Computed values

crystal & symmetry & case & theory & remark & E$_{surf}$ [J/m2] \\
\hline
V$_{3}$SiC(110) surface & Cmcm & t$_{film}$ = 5.8 Å & DFT (PBEsol) & - & 3.21 \\
lanthanum iron cobalt oxide La$_{2}$FeCoO$_{6}$ & R$\bar{3}$ & (11$\bar{2}$0) surface plane, t$_{film}$ = 10.9 Å & hybrid DFT (HSE06) & - & 1.06 \\
BaZn$_{2}$AsSb(100) surface & P4/nmm & t$_{film}$ = 9.7 Å & DFT-LDA & - & 0.62 \\
Sc4CoNi3 & P4/mmm & (110) surface, 11.0 Å film & BEEF-vdW & doubtful: it includes the strain energy of another functional's geometry & 1.45 \\
L12 TaIr3 & Pm-3m & (311) surface, 5.9 Å film & DFT-LDA & doubtful: it includes the strain energy of another functional's geometry & 4.32 \\
rubidium chromium fluoride RbCrF$_{6}$ & R$\bar{3}$ & (11$\bar{2}$0) surface plane, t$_{film}$ = 11.3 Å & MACE-MPA-0+D3(BJ) (machine-learned potential) & doubtful & 0.16 \\
Pd3Au2Al & Cmmm & (010) surface, 18.6 Å film & r2SCAN+SOC & doubtful: it includes the strain energy of another functional's geometry & 1.56 \\
LaAgOSe(101) surface & P4/nmm & t$_{film}$ = 11.2 Å & hybrid DFT (HSE06) & - & 0.72 \\
intermetallic Hf$_{2}$CoSn(100) surface & P2$_{1}$/m & t$_{film}$ = 5.4 Å & PET-OMat-S (machine-learned potential) & - & 1.13 \\
Al$_{2}$BAs$_{3}$(100) surface & I$\bar{4}$m2 & t$_{film}$ = 5.6 Å & DFT (r2SCAN) & - & 0.90 \\
intermetallic Ti$_{2}$Ru(110) surface & Cmcm & t$_{film}$ = 8.9 Å & PET-OMAD-S (machine-learned potential) & - & 2.48 \\
AlB2-type vanadium diboride(10$\bar{1}$1) surface & P6/mmm & t$_{film}$ = 7.8 Å & DFT (PBEsol) & - & 2.49 \\